ZnMoO₄, 2D sheet / PBEsol / VBM depth below vacuum 7.62 eV
Si3C2Ge (Pmn21), (100) surface, 9.3 Å film / vdW-DF3-opt2 / VBM depth below vacuum 5.10 eV
monoclinic CaLaAgTe₃ (P2₁/m, #11), (010) face, 10.8 Å thick layer / r2SCAN / VBM depth below vacuum 5.02 eV
monoclinic BaTa₂O₆ (C2/m, #12), (010) face, 7.8 Å thick layer / SG4 / VBM depth below vacuum 5.99 eV
cubic Cs₂PoAt₆ (Fm3̄m, #225), (111) face, 6.9 Å thick layer / optB88-vdW / VBM depth below vacuum 5.67 eV
monoclinic K₂PbSeTe (P2₁/m, #11), (010) face, 13.5 Å thick layer / r2SCAN+rVV10+SOC / VBM depth below vacuum 4.09 eV
monoclinic HfSSe (C2/m, #12), 2D sheet, thickness of 3 layers / r2SCAN+D3(BJ) / VBM depth below vacuum 6.12 eV
orthorhombic Tl₂S₂Te (Cmc2₁, #36), (110) face, 5.9 Å thick layer / PBEsol / VBM depth below vacuum 4.61 eV